## BaReF6 in R-3m, rhombohedral
SevenNet-0 (machine-learned potential) results
remark: without LO-TO splitting
ω_max(Γ): 584 cm-1

## SnGe3Se3Te in Cm, monoclinic
PET-OMat-S (machine-learned potential) results
remark: without LO-TO splitting
ω_max(Γ): 185 cm-1

## TiTaMo3 in Fmm2, orthorhombic
PBEsol results
remark: without LO-TO splitting
ω_max(Γ): 248 cm-1

## Y2RuFe3 in P63/mmc, hexagonal
r2SCAN results
remark: doubtful; without LO-TO splitting
ω_max(Γ): 240 cm-1

## Sc2ZrO in P63/mmc, hexagonal
SevenNet-l3i5 (machine-learned potential) results
remark: doubtful: it relaxed to a cell whose proportions differ from the given one's by over 8%; without LO-TO splitting
ω_max(Γ): 564 cm-1

## Au5Cu4Ge in P4/mmm
PBEsol results
remark: without LO-TO splitting
ω_max(Γ): 188 cm-1

## CaNi4Sb2 in I4/mcm, tetragonal
SevenNet-l3i5 (machine-learned potential) results
remark: without LO-TO splitting
ω_max(Γ): 253 cm-1

## Ti6CuGa2 in P-62m, hexagonal
PET-MAD-S 1.6 (machine-learned potential) results
remark: without LO-TO splitting
ω_max(Γ): 269 cm-1

## TiBi4 in P4/mcc, tetragonal
PBEsol results
remark: without LO-TO splitting
ω_max(Γ): 232 cm-1

## Sc6Sb3AsSe2 in C2/m
PBEsol results
remark: without LO-TO splitting
ω_max(Γ): 246 cm-1

## ZrSHBr in R3m, rhombohedral
PET-OMat-S+D3(BJ) (machine-learned potential) results
remark: without LO-TO splitting
ω_max(Γ): 1270 cm-1

## Cs3RbK2Sb2 in P3m1, trigonal
r2SCAN results
remark: without LO-TO splitting
ω_max(Γ): 115 cm-1

## RbLiGeF6 in P312, trigonal
LDA results
remark: without LO-TO splitting
ω_max(Γ): 603 cm-1

## palladium phosphide sulfide in P213, cubic
PET-OMat-S (machine-learned potential) results
remark: without LO-TO splitting
ω_max(Γ): 415 cm-1

## Ti2NbPt3 in Imma, orthorhombic
PET-OMat-S (machine-learned potential) results
remark: without LO-TO splitting
ω_max(Γ): 274 cm-1

## SrCa2Al in P4mm, tetragonal
PBEsol results
remark: without LO-TO splitting
ω_max(Γ): 207 cm-1

## LaScC in Pmmn, orthorhombic
PET-OMat-S (machine-learned potential) results
remark: without LO-TO splitting
ω_max(Γ): 431 cm-1

## ordered Sr0.5Ca1.5Ge in Pmc21, orthorhombic
PBEsol results
remark: without LO-TO splitting
ω_max(Γ): 215 cm-1

## CrPd5Au6 in Immm, orthorhombic
PBEsol results
remark: not the ground state; without LO-TO splitting
ω_max(Γ): 202 cm-1

## Zr2Ni2In in Cmmm
SevenNet-l3i5 (machine-learned potential) results
remark: without LO-TO splitting
ω_max(Γ): 209 cm-1

## La3In2Ga2 in C2/m, monoclinic
PET-OMat-S (machine-learned potential) results
remark: without LO-TO splitting
ω_max(Γ): 216 cm-1

## ZrIrCuAl in F-43m, cubic
PBEsol results
remark: without LO-TO splitting
ω_max(Γ): 267 cm-1

## Sc6TaO12 in R-3, rhombohedral
PBEsol results
remark: without LO-TO splitting
ω_max(Γ): 768 cm-1

## ZrPtSe4 in C2/m
rVV10 results
remark: without LO-TO splitting
ω_max(Γ): 246 cm-1